r2SCAN meta-GGA predicts that tetragonal LaAu$_{4}$Ga$_{4}$ [No. 137] has a reflectance at 450 nm of 63 %, a reflectance at 550 nm of 62 %, a reflectance at 633 nm of 64 % and a reflectance at 650 nm of 64 %. r2SCAN meta-GGA gives La2Zn4AlSi3 [P-4m2] an imaginary part of the dielectric constant due to interband transitions at 3 eV of 18 and an imaginary part of the dielectric constant due to interband transitions at 5 eV of 7.4.